Simulation summary

According to CAM-B3LYP, BaCaMg4As4 (Cmmm) has a strong-absorption onset (α = 10 μm⁻¹) of 4.558 eV, a spectral reflectance at 589 nm of 20.10 %, a 589 nm refractive index of 2.626, an optical constant k at λ = 589 nm of 0.000, a 193 nm refractive index of 3.028 and an optical constant k at λ = 193 nm of 2.314.